Calculated properties

compound & symmetry & case & method & remark & workfunction [eV] \\
\hline
Fe2 Ge1 O5 (001) surface & Cmcm, orthorhombic & film thickness 9.4 Å & PBEsol & - & 5.74 \\
Au2 Mg3 Pt1 (101) surface & P4/mmm, tetragonal & film thickness 6.0 Å & r2SCAN+SOC & - & 3.87 \\
ThCd2 & P6/mmm & (11-20) surface, 12.5 Å film & PBEsol & - & 3.98 \\
TiTaMo4 & Cmmm & (100) surface, 4.4 Å film & PBEsol & - & 4.55 \\
CoPt3 & Pm-3m & (111) surface, 6.6 Å film & HSE06 & - & 5.22 \\
Mo4 Ta3 (0001) surface & R-3m, rhombohedral & film thickness 6.5 Å & HISS & - & 3.64 \\
Ba4 O1 Zn1 (001) surface & Cmcm, orthorhombic & film thickness 10.7 Å & r2SCAN & - & 2.28 \\
Ag1 Au4 Nb1 (110) surface & P4/mmm, tetragonal & film thickness 4.1 Å & HSE06 & doubtful & 4.60 \\
Ba2 Bi4 Mg2 Sc1 (001) surface & C2/m, monoclinic & film thickness 21.6 Å & mBEEF & - & 2.77 \\
Au1 Cu1 Si2 Y2 (11-20) surface & P-6m2, hexagonal & film thickness 6.3 Å & PBEsol & - & 4.28 \\
Al1 Ga2 Zr6 (10-10) surface & P-62m, hexagonal & film thickness 13.0 Å & r2SCAN & - & 3.66 \\
ZnGa4Al5 & P2/m & (110) surface, 4.1 Å film & HSE06 & doubtful & 4.16 \\
Mo1 V3 (010) surface & Cmcm, orthorhombic & film thickness 4.2 Å & PBEsol & - & 4.62 \\
Al5 Co2 Ir2 Ni1 & - & thin (110)-oriented layer, approximately 8 Å in thickness, {101}-oriented in the parent tetragonal frame, silver in place of the outermost aluminum & PBEsol+SOC & - & 4.49 \\
Al1 Co1 Cu1 Ta1 (110) surface & F-43m, cubic & film thickness 6.3 Å & r2SCAN & - & 4.62 \\
Hf4VC5 & - & (001) film, about 11 Å thick ({100} on the underlying cubic axes), with Si for the outermost C & HSE06 & - & 4.26 \\
Ir1 Ni1 Sn4 (101) surface & P4/mmm, tetragonal & film thickness 10.9 Å & HSE06 & doubtful & 4.33 \\
Mo1 Ta3 (100) surface & I4/mmm, tetragonal & film thickness 11.5 Å & optB86b-vdW & - & 4.85 \\
HfZrCSi & P4/mmm & (110) surface, 7.5 Å film & PBEsol & - & 4.69 \\
Ca3 Cu1 In3 Si2 (10-10) surface & P-62m, hexagonal & film thickness 6.2 Å & r2SCAN & - & 3.49 \\
As1 Ni5 Te2 & I4/mmm, tetragonal & ultrathin sheet, 1L nanosheet & r2SCAN+D3(BJ) & - & 4.22 \\
Au6 Cu5 Ni1 (001) surface & Immm, orthorhombic & film thickness 6.0 Å & LDA & - & 5.26 \\
La1 N1 Ru2 Si2 (100) surface & I4/mmm, tetragonal & film thickness 8.1 Å & HSE06 & - & 4.33 \\
Mo3 Ti5 (110) surface & P4/mmm, tetragonal & film thickness 6.7 Å & PBEsol & - & 4.73 \\